DFT results

Compound; Space group; Functional; Remark; ΔE_f [eV/atom]
CsRbAgBi; Ama2; SCAN; -; -0.39
Sc4AgNi2Mg; R-3m; DFT-r2SCAN; -; -0.24
Ag2TeBr6; R-3; PBEsol+D3; doubtful: it includes the strain energy of another functional's geometry; -0.56
NbTi4N5; I4/mmm; DFT-PBEsol; -; -1.77
Nb6Mo5Ni; Immm; DFT-HSE06; -; -0.11
TiGa3; Pm-3m; RPA@PBEsol; doubtful: it includes the strain energy of another functional's geometry; -0.32
Si2CGe; C2/m; DFT (LDA); doubtful: it includes the strain energy of another functional's geometry; 1.00
BeMg3TeS3; Amm2; BEEF-vdW; -; -1.21